DFT results

Q: What does r2SCAN molecular dynamics give for one impact of a neutral 50 eV Ar atom on amorphous SiO2 bearing F, in a rearranged configuration (tilted 30° from normal incidence, impact parameter 1.24 Å relative to O 2.6 Å under the top and 1.90 Å relative to Si 4.0 Å under the top, 0 K, depth referenced to the highest host atom (negative above)) (remark: one trajectory, not a mean; a learned potential made the glass)?
A: The kinetic energy of the impinging particle at a simulation time of 26.2 fs is 44.20 eV, the kinetic energy of the impinging particle at a simulation time of 29.8 fs is 39.39 eV, the kinetic energy of the impinging particle at a simulation time of 45 fs is 38.76 eV, the kinetic energy of the impinging particle at a simulation time of 65.4 fs is 26.74 eV, the kinetic energy of the impinging particle at a simulation time of 94.7 fs is 26.19 eV and the kinetic energy of the impinging particle at a simulation time of 117.7 fs is 26.54 eV.

Q: What does r2SCAN molecular dynamics give for one impact of a neutral 25 eV Ar atom on Si(100)-(2×1), with one H on each dimer atom, after 6.8 exchanges per nm² of H for F (incident along the normal, aimed at a point 0.1 Å from the highest Si atom, on a line that passes 0.59 Å from F 1.5 Å above the top and 0.10 Å from Si at the top, slab at 0 K, depths below the host's highest atom, negative above it) (remark: one trajectory, not a mean)?
A: The kinetic energy of the impinging particle at a simulation time of 1.2 fs is 25.01 eV, the kinetic energy of the impinging particle at a simulation time of 7.1 fs is 24.87 eV, the kinetic energy of the impinging particle at a simulation time of 13.1 fs is 23.13 eV, the kinetic energy of the impinging particle at a simulation time of 19.7 fs is 13.82 eV, the kinetic energy of the impinging particle at a simulation time of 21.3 fs is 11.22 eV and the kinetic energy of the impinging particle at a simulation time of 30.3 fs is 6.33 eV.

Q: What does r2SCAN molecular dynamics give for one impact of a neutral 50 eV Ar atom on bare TiN(100) surface (incident at 75° from the normal, on a line that passes 1.63 Å from N at the top and 1.45 Å from Ti 0.2 Å below the top, slab at 0 K, depths below the host's highest atom, negative above it) (remark: one trajectory, not a mean)?
A: The kinetic energy of the impinging particle at a simulation time of 26 fs is 49.78 eV, the kinetic energy of the impinging particle at a simulation time of 30.2 fs is 49.72 eV, the kinetic energy of the impinging particle at a simulation time of 59.7 fs is 45.66 eV, the kinetic energy of the impinging particle at a simulation time of 60.5 fs is 45.38 eV, the kinetic energy of the impinging particle at a simulation time of 86.1 fs is 44.54 eV and the kinetic energy of the impinging particle at a simulation time of 121.4 fs is 45.51 eV.